Computed values

(210) IrAsTe surface in P213 / r2SCAN+rVV10 (remark: may be polar) / E_surf: 1.72 J m⁻²